First-principles data

* Ag1 Ga1 Se4 Zn2 (space group Pm, monoclinic): SG4 formation energy -0.46 eV atom⁻¹
* Cr1 Hf2 N4 Nb1 (space group I4̄m2, tetragonal): TM (remark: doubtful: it includes the strain energy of another functional's geometry) formation energy -1.36 eV atom⁻¹
* Al3 Ni2 Pt1 (space group P3m1, trigonal): MACE-MPA-0 (machine-learned potential) formation energy -0.37 eV atom⁻¹
* Mg1 Pb2 S1 Sn1 Te3 (space group Pm, monoclinic): r²SCAN formation energy -0.60 eV atom⁻¹
* Pt1 Sn2 Te6 (space group P3̄m1, trigonal): vdW-DF-C09 formation energy -0.20 eV atom⁻¹
* Pb2 Ti3 Zr3 (space group P6̄m2, hexagonal): r2SCAN-L formation energy -0.06 eV atom⁻¹
* C4H12Br2CuN20 (space group P4nc): r2SCAN+D3(BJ) formation energy -0.04 eV atom⁻¹
* Cu1 O4 Sc2 (space group I4/mmm, tetragonal): r²SCAN formation energy -2.81 eV atom⁻¹
* As2 Au4 Cd1 (space group R3̄m, rhombohedral): LDA formation energy 0.14 eV atom⁻¹
* Co1 Ni3 Si2 (space group P6̄m2, hexagonal): HSE06 (remark: doubtful: it includes the strain energy of another functional's geometry) formation energy -0.38 eV atom⁻¹
* N5 Ti1 Zr4 (space group R3̄m, rhombohedral): WC (remark: doubtful: it includes the strain energy of another functional's geometry) formation energy -1.92 eV atom⁻¹
* Ru5 Ti3 (space group Cmmm, orthorhombic): r²SCAN (remark: doubtful: it includes the strain energy of another functional's geometry) formation energy -0.47 eV atom⁻¹
* Cu1 Mg1 P1 (space group P4/nmm, tetragonal): r²SCAN formation energy -0.49 eV atom⁻¹
* ScF₃ (scandium fluoride) (space group P6₃/mmc, hexagonal): r²SCAN formation energy -4.05 eV atom⁻¹ [experiment: ScF3 (Pm-3m): formation enthalpy = -1629.2 kJ/mol (298 K)]
* Zr3AlO (space group Cmcm): SevenNet-l3i5 (machine-learned potential) formation energy -1.26 eV atom⁻¹
* Ga1 In1 S3 (space group R3m, rhombohedral): BEEF-vdW formation energy -0.55 eV atom⁻¹
* Ga4 Sn1 Te7 (space group Pc, monoclinic): HSE06 (remark: doubtful: it includes the strain energy of another functional's geometry) formation energy -0.40 eV atom⁻¹
* Pd2AgCu2In (space group P3m1): r²SCAN (remark: doubtful: it includes the strain energy of another functional's geometry) formation energy -0.17 eV atom⁻¹
* Ag3 Au2 (space group I4/mmm, tetragonal): r²SCAN formation energy -0.06 eV atom⁻¹
* Al12 Cu1 Rh1 (space group R3̄, rhombohedral): MACE-MPA-0 (machine-learned potential) formation energy -0.14 eV atom⁻¹
* Zr4PtCu (space group I422): HSE06 (remark: doubtful: it includes the strain energy of another functional's geometry) formation energy -0.45 eV atom⁻¹
* Cr1 N6 Zr5 (space group C2/m, monoclinic): r²SCAN (remark: not the ground state) formation energy -1.70 eV atom⁻¹
* Ag3PO4 (space group P-43m): PBEsol formation energy -1.06 eV atom⁻¹ [experiment: Ag3PO4 (P-43n): formation enthalpy = -1005 kJ/mol, or -1.302 eV/atom (298 K)]
* Ag1 Hg1 Pd2 (space group Fm3̄m, cubic): AM05 formation energy -0.28 eV atom⁻¹
* Al6 As3 Bi1 Sb2 (space group C2/m, monoclinic): r²SCAN formation energy -0.07 eV atom⁻¹
* Ga2 In1 S6 Sc1 (space group Imm2, orthorhombic): PBEsol formation energy -0.86 eV atom⁻¹
* Au1 Nb4 (space group Fmmm, orthorhombic): MACE-MPA-0 (machine-learned potential) formation energy -0.08 eV atom⁻¹
* Al3 As2 B1 P2 (space group Cmm2, orthorhombic): PBEsol formation energy -0.28 eV atom⁻¹
* AsTe (space group Fm-3m): RPA@r2SCAN formation energy 0.17 eV atom⁻¹
* C1 Ga1 Mo1 Re1 (space group P3̄m1, trigonal): HSE06 formation energy 0.12 eV atom⁻¹
* Mn1 Pd4 (space group P1̄, triclinic): PBEsol formation energy -0.15 eV atom⁻¹
* ScAl5As5Se (space group P1): r2SCAN+SOC (remark: doubtful: it includes the strain energy of another functional's geometry) formation energy -0.54 eV atom⁻¹